Rb3KF4 (Pm-3m, no. 221)
functional: rSCAN
remark: doubtful
hole mass (harmonic mean over directions): 2.607 m_e

AlBP2 (P3m1)
functional: LDA
hole mass (harmonic mean over directions): 0.407 m_e

cubic boron phosphide, at p = 6 GPa
functional: GLLB-SC
hole mass (harmonic mean over directions): 0.285 m_e

MgO (magnesium oxide)
functional: GLLB-SC
hole mass (harmonic mean over directions): 1.065 m_e